Computed values

HSE06+BSE predicts that RbNbO3 (R3m) has a binding energy of the lowest direct exciton of 1.050 eV, an energy of the lowest bright exciton of 4.233 eV and a refractive index at 589 nm with excitons of 2.226.
HSE06+BSE gives double perovskite Ba2MgWO6 (Fm-3m) a binding energy of the lowest direct exciton of 0.984 eV and a refractive index at 589 nm with excitons of 2.223.
HSE06+BSE gives LaSi2TaO8 (I-4m2) (remark: doubtful) a binding energy of the lowest direct exciton of 0.929 eV and a refractive index at 589 nm with excitons of 2.079.
HSE06+BSE predicts that SeO2 (Pmc21) (+2% uniaxial strain along [010]) has a binding energy of the lowest direct exciton of 1.280 eV, an energy of the lowest bright exciton of 4.238 eV and a refractive index at 589 nm with excitons of 2.114. In experiments on unstrained SeO2 (P42/mbc), the refractive index is 1.76 (at 589 nm).
HSE06+BSE gives K3ScCl6 (R-3) (+2.4% [0001] uniaxial strain, lateral dimensions fixed) a binding energy of the lowest direct exciton of 2.378 eV, an energy of the lowest bright exciton of 3.906 eV and a refractive index at 589 nm with excitons of 1.748.
HSE06+BSE predicts that LaAsO4 (I41/amd) (remark: doubtful) has a binding energy of the lowest direct exciton of 0.876 eV and a refractive index at 589 nm with excitons of 1.891.
HSE06+BSE gives ordered In0.5Al0.5Cl3 (C2) (ε_biax = +0.5% in the (001) plane) a binding energy of the lowest direct exciton of 1.315 eV, an energy of the lowest bright exciton of 4.234 eV and a refractive index at 589 nm with excitons of 1.941.
HSE06+BSE gives BaSeO3 (P21/m) a binding energy of the lowest direct exciton of 1.015 eV, an energy of the lowest bright exciton of 4.284 eV and a refractive index at 589 nm with excitons of 1.950.